First-principles data

When CoPt₂O₆ (P-31m) is calculated with r2SCAN+U, the cobalt 3d occupation number per atom is 7.1, the centroid of the occupied Co 3d PDOS (EF = 0) is -3.25 eV, the platinum 5d occupation number per atom is 7.4, the centroid of the occupied Pt 5d PDOS (EF = 0) is -4.36 eV, the oxygen 2p occupation number per atom is 4.8 and the centroid of the occupied O 2p PDOS (EF = 0) is -3.93 eV. We ran DFT-HSE06 on Pt₃ZnSi₅ (C2/c) and found that its calculated energy band gap is 0.00 eV.